I2 O2 W1 in Imm2, No. 44; r2SCAN+rVV10; density ρ 6.36 g/cm^3; cohesive energy Ec 4.75 eV/atom; vs lab value: I2 O2 W1 (phase not stated): density = 6.39 g/cm³
Ga2 Se6 Sr3 in C2/c, No. 15; r2SCAN+rVV10; density ρ 4.80 g/cm^3; energy relative to the most stable decomposition products 66 meV atom⁻¹; cohesive energy Ec 4.14 eV/atom
F1 Hg1 in I4/mmm, No. 139; optB86b-vdW; density ρ 9.69 g/cm^3; energy relative to the most stable decomposition products -105 meV atom⁻¹; vs lab value: density = 8.73 g/cm³ (given as specific gravity)
Ga1 Pt1 Si1 in Pnma, No. 62; PBE; density ρ 9.48 g/cm^3; energy relative to the most stable decomposition products -21 meV atom⁻¹; cohesive energy Ec 4.77 eV/atom; Fermi-level density of states 0.35 per eV per atom
ZrNiSi in Pnma; r²SCAN; density ρ 6.63 g/cm^3; energy relative to the most stable decomposition products -36 meV atom⁻¹; cohesive energy Ec 5.94 eV/atom; Fermi-level density of states 0.16 per eV per atom
CsHgCl3 in Pmm2; r2SCAN+rVV10; density ρ 4.86 g/cm^3; cohesive energy Ec 2.58 eV/atom
Co1 Cs2 F6 Na1 in Fm-3m, No. 225, non-spin-polarized; r2SCAN+rVV10; density ρ 4.95 g/cm^3; cohesive energy Ec 4.11 eV/atom
In1 N4 Ta1 Zr1 in Imma, No. 74; r²SCAN; density ρ 7.96 g/cm^3; cohesive energy Ec 6.13 eV/atom
Ca1 N3 Ti2 in P-3m1, No. 164; r²SCAN; density ρ 4.56 g/cm^3; energy relative to the most stable decomposition products 12 meV atom⁻¹; Fermi-level density of states 0.29 per eV per atom
Cs2 Nb3 O12 Re1 in R3m, No. 160, non-spin-polarized; r²SCAN; density ρ 5.33 g/cm^3; cohesive energy Ec 6.04 eV/atom
Ba1 Se2 in C2/c, No. 15; r2SCAN+rVV10; density ρ 4.96 g/cm^3; energy relative to the most stable decomposition products 11 meV atom⁻¹; cohesive energy Ec 4.18 eV/atom; vs lab value: density = 4.94 g/cm³ (ThC2 type, X-ray diffraction)
I1 N1 O6 Rb2 in Cm, No. 8; r2SCAN+rVV10; density ρ 3.98 g/cm^3; energy relative to the most stable decomposition products 27 meV atom⁻¹; cohesive energy Ec 3.57 eV/atom
Al1 Be1 Sc2 in Fm-3m, No. 225; r²SCAN; density ρ 2.94 g/cm^3; energy relative to the most stable decomposition products 83 meV atom⁻¹; cohesive energy Ec 4.11 eV/atom; Fermi-level density of states 0.53 per eV per atom
Cd1 P4 in P2_1/c, No. 14; r²SCAN; density ρ 3.79 g/cm^3; cohesive energy Ec 3.06 eV/atom; vs lab value: density = 3.9 g/cm³ (monoclinic)
CsPdPtSe3 in C2/m; r2SCAN+rVV10; density ρ 6.70 g/cm^3; energy relative to the most stable decomposition products 31 meV atom⁻¹; cohesive energy Ec 3.96 eV/atom
Au3 Ba1 Ca2 Pt1 in Imm2, No. 44; PBE; density ρ 9.01 g/cm^3; energy relative to the most stable decomposition products 41 meV atom⁻¹; cohesive energy Ec 3.69 eV/atom; Fermi-level density of states 0.35 per eV per atom